Simulation summary

transition state of the gas-phase protolysis Co(EtCp)2 + CH3OH → Co(CH3O)(EtCp) + EtCpH, quartet path; EtCpH: 1-ethylcyclopentadiene by ωB97X-D3(BJ) -> Co-C distance (breaking bond) 2.31 Å, Co-C Mayer bond order (breaking bond) 0.74, H-O distance (breaking bond) 1.32 Å, H-O Mayer bond order (breaking bond) 0.30, Co-O distance (forming bond) 1.92 Å, Co-O Mayer bond order (forming bond) 0.52
the transition state of the gas-phase reaction CoCp2 + C6H5OH → Co(OC6H5)Cp + CpH, doublet path; second reactant: a molecular model of a phenolic hydroxyl; surface modeled: an oxidised carbon mask, or a resist by ωB97X-D3(BJ) -> Co-C distance (breaking bond) 2.17 Å, Co-C Mayer bond order (breaking bond) 0.89, H-O distance (breaking bond) 1.29 Å, H-O Mayer bond order (breaking bond) 0.33, Co-O distance (forming bond) 1.90 Å, Co-O Mayer bond order (forming bond) 0.50
the transition state of the gas-phase reaction CoCp(CO)2 + Si(OCH3)(OSiH3)3 → Co(CH3O)(CO)2 + Si(OSiH3)3(cyclo[CHCHCHCHCH]), singlet path, step 1 of 2; second reactant: a molecular model of a methoxy group; surface modeled: silica by ωB97X-D3(BJ) -> Co-C distance (bond that the reaction breaks) 2.07 Å, Co-C Mayer bond order (bond that the reaction breaks) 2.08, Si-O distance (bond that the reaction breaks) 1.70 Å, Si-O Mayer bond order (bond that the reaction breaks) 0.92, Co-O distance (bond that the reaction forms) 2.25 Å, Co-O Mayer bond order (bond that the reaction forms) 0.14